Calculated properties

1. Sr2SCl2 in P-3m1, #164: r²SCAN+rVV10 calculated band gap of a free layer 4.31 eV